[r2SCAN] PbTiO3 (P2/c): rigidity modulus = 25 GPa, Young's modulus E = 65 GPa [measured: PbTiO3 (P4mm): Young's modulus 81 GPa (298 K)]